First-principles data

At the r²SCAN+rVV10 level, ZrSe3 in P21/m shows a phonon free energy F$_{ph}$(50 K) of 28 meV/atom, a phonon free energy F$_{ph}$(100 K) of 24 meV/atom, a phonon free energy F$_{ph}$(200 K) of 3 meV/atom, a phonon free energy F$_{ph}$(298 K) of -30 meV/atom, a phonon free energy F$_{ph}$(600 K) of -171 meV/atom and a phonon free energy F$_{ph}$(1000 K) of -418 meV/atom. According to r²SCAN+rVV10, monoclinic SiC$_{2}$N$_{6}$H$_{12}$F$_{6}$ in C2/m, no. 12 has a phonon free energy F$_{ph}$(50 K) of 202 meV/atom, a phonon free energy F$_{ph}$(100 K) of 201 meV/atom, a phonon free energy F$_{ph}$(200 K) of 194 meV/atom, a phonon free energy F$_{ph}$(298 K) of 184 meV/atom, a phonon free energy F$_{ph}$(600 K) of 128 meV/atom and a phonon free energy F$_{ph}$(1000 K) of 16 meV/atom. At the r²SCAN+U level, monoclinic Al2 O7 V2 in C2/c, no. 15 shows a phonon free energy F$_{ph}$(50 K) of 81 meV/atom, a phonon free energy F$_{ph}$(100 K) of 80 meV/atom, a phonon free energy F$_{ph}$(200 K) of 73 meV/atom, a phonon free energy F$_{ph}$(298 K) of 60 meV/atom, a phonon free energy F$_{ph}$(600 K) of -13 meV/atom and a phonon free energy F$_{ph}$(1000 K) of -162 meV/atom. According to r2SCAN, tetragonal La2 Mg1 O2 Se2 in P-4m2, no. 115 has a phonon free energy F$_{ph}$(50 K) of 40 meV/atom, a phonon free energy F$_{ph}$(100 K) of 36 meV/atom, a phonon free energy F$_{ph}$(200 K) of 19 meV/atom, a phonon free energy F$_{ph}$(298 K) of -7 meV/atom, a phonon free energy F$_{ph}$(600 K) of -130 meV/atom and a phonon free energy F$_{ph}$(1000 K) of -352 meV/atom. At the r2SCAN level, Nd3NbO7 in Pnma shows a phonon free energy F$_{ph}$(50 K) of 58 meV/atom, a phonon free energy F$_{ph}$(100 K) of 56 meV/atom, a phonon free energy F$_{ph}$(200 K) of 45 meV/atom, a phonon free energy F$_{ph}$(298 K) of 25 meV/atom, a phonon free energy F$_{ph}$(600 K) of -71 meV/atom and a phonon free energy F$_{ph}$(1000 K) of -256 meV/atom. According to r2SCAN, Y3O2(SeO3)2Cl in Pnma has a phonon free energy F$_{ph}$(50 K) of 62 meV/atom, a phonon free energy F$_{ph}$(100 K) of 60 meV/atom, a phonon free energy F$_{ph}$(200 K) of 48 meV/atom, a phonon free energy F$_{ph}$(298 K) of 29 meV/atom, a phonon free energy F$_{ph}$(600 K) of -66 meV/atom and a phonon free energy F$_{ph}$(1000 K) of -248 meV/atom. At the r2SCAN level, hexagonal As1 B1 O3 Sr3 in P6$_{3}$/mmc, no. 194 shows a phonon free energy F$_{ph}$(50 K) of 64 meV/atom, a phonon free energy F$_{ph}$(100 K) of 61 meV/atom, a phonon free energy F$_{ph}$(200 K) of 46 meV/atom, a phonon free energy F$_{ph}$(298 K) of 23 meV/atom, a phonon free energy F$_{ph}$(600 K) of -86 meV/atom and a phonon free energy F$_{ph}$(1000 K) of -284 meV/atom. According to r2SCAN, rock-salt BaO in Fm-3m has a phonon free energy F$_{ph}$(50 K) of 29 meV/atom, a phonon free energy F$_{ph}$(100 K) of 24 meV/atom, a phonon free energy F$_{ph}$(200 K) of 2 meV/atom, a phonon free energy F$_{ph}$(298 K) of -30 meV/atom, a phonon free energy F$_{ph}$(600 K) of -173 meV/atom and a phonon free energy F$_{ph}$(1000 K) of -422 meV/atom. At the r2SCAN level, Ca2Zn2P3 in C2/m shows a phonon free energy F$_{ph}$(50 K) of 37 meV/atom, a phonon free energy F$_{ph}$(100 K) of 34 meV/atom, a phonon free energy F$_{ph}$(200 K) of 18 meV/atom, a phonon free energy F$_{ph}$(298 K) of -7 meV/atom, a phonon free energy F$_{ph}$(600 K) of -129 meV/atom and a phonon free energy F$_{ph}$(1000 K) of -348 meV/atom. At the r²SCAN+rVV10 level, tetragonal Cs2 O2 Pt1 in I4/mmm, no. 139 shows a phonon free energy F$_{ph}$(50 K) of 33 meV/atom, a phonon free energy F$_{ph}$(100 K) of 25 meV/atom, a phonon free energy F$_{ph}$(200 K) of -3 meV/atom, a phonon free energy F$_{ph}$(298 K) of -42 meV/atom, a phonon free energy F$_{ph}$(600 K) of -201 meV/atom and a phonon free energy F$_{ph}$(1000 K) of -471 meV/atom. At the r²SCAN+rVV10 level, CrB6H16 in P-1 shows a phonon free energy F$_{ph}$(50 K) of 206 meV/atom, a phonon free energy F$_{ph}$(100 K) of 205 meV/atom, a phonon free energy F$_{ph}$(200 K) of 201 meV/atom, a phonon free energy F$_{ph}$(298 K) of 194 meV/atom, a phonon free energy F$_{ph}$(600 K) of 153 meV/atom and a phonon free energy F$_{ph}$(1000 K) of 63 meV/atom. According to r2SCAN, rhombohedral Hg1 O2 Sr1 in R-3m, no. 166 has a phonon free energy F$_{ph}$(50 K) of 45 meV/atom, a phonon free energy F$_{ph}$(100 K) of 41 meV/atom, a phonon free energy F$_{ph}$(200 K) of 22 meV/atom, a phonon free energy F$_{ph}$(298 K) of -5 meV/atom, a phonon free energy F$_{ph}$(600 K) of -130 meV/atom and a phonon free energy F$_{ph}$(1000 K) of -353 meV/atom. At the r²SCAN+rVV10 level, monoclinic C$_{4}$H$_{7}$NO$_{4}$ in P2$_{1}$, no. 4 shows a phonon free energy F$_{ph}$(50 K) of 214 meV/atom, a phonon free energy F$_{ph}$(100 K) of 213 meV/atom, a phonon free energy F$_{ph}$(200 K) of 208 meV/atom, a phonon free energy F$_{ph}$(298 K) of 200 meV/atom, a phonon free energy F$_{ph}$(600 K) of 155 meV/atom and a phonon free energy F$_{ph}$(1000 K) of 60 meV/atom. According to r2SCAN, K2NiF4-type Sr$_{2}$TiO$_{4}$ has a phonon free energy F$_{ph}$(50 K) of 56 meV/atom, a phonon free energy F$_{ph}$(100 K) of 54 meV/atom, a phonon free energy F$_{ph}$(200 K) of 43 meV/atom, a phonon free energy F$_{ph}$(298 K) of 23 meV/atom, a phonon free energy F$_{ph}$(600 K) of -75 meV/atom and a phonon free energy F$_{ph}$(1000 K) of -262 meV/atom. According to r²SCAN+rVV10, orthorhombic Ba1 Mn1 S3 Sr1 in Pnma, no. 62 has a phonon free energy F$_{ph}$(50 K) of 31 meV/atom, a phonon free energy F$_{ph}$(100 K) of 27 meV/atom, a phonon free energy F$_{ph}$(200 K) of 7 meV/atom, a phonon free energy F$_{ph}$(298 K) of -23 meV/atom, a phonon free energy F$_{ph}$(600 K) of -159 meV/atom and a phonon free energy F$_{ph}$(1000 K) of -398 meV/atom. According to r²SCAN+rVV10, tetragonal Au2 Ba1 S2 in I4$_{1}$/amd, no. 141 has a phonon free energy F$_{ph}$(50 K) of 26 meV/atom, a phonon free energy F$_{ph}$(100 K) of 17 meV/atom, a phonon free energy F$_{ph}$(200 K) of -12 meV/atom, a phonon free energy F$_{ph}$(298 K) of -52 meV/atom, a phonon free energy F$_{ph}$(600 K) of -217 meV/atom and a phonon free energy F$_{ph}$(1000 K) of -495 meV/atom.